Formula	Symmetry	Case	Theory	Remark	Result	lab value
Ta$_{2}$CrN$_{3}$	P-62m	at a pressure of 6 GPa	DFT-PBEsol	-	magnetic moment 0.2 μ_B/atom	-
D022 niobium trialuminide	I4/mmm	-	MS2	-	average DOS within approximately ±0.2 eV of the Fermi level 0.120 states/eV per atom	-
beta-GaSe	P63/mmc	-	DFT (LDA)	doubtful	CBM effective mass 0.10 m₀	electron mass 0.5 m_e (hexagonal, in the basal plane)
Ir$_{2}$NiSi$_{6}$	P-3m1	-	DFT (LDA)	-	volume per atom 14 Å^3/atom	-